## an O vacancy with added Cl near the interface of Al2O3 on As-terminated In0.5Ga0.5As(001), 1.0 Å into the amorphous Al2O3 from interface 1, the upper As-terminated (001) face of In0.5Ga0.5As against Al2O3
TASK results
remark: one site in one model; one charge is only metastable; the same calculation in HSE06 missed its lab check
(+1/0) charge transition level above the VBM of In0.5Ga0.5As: 0.90 eV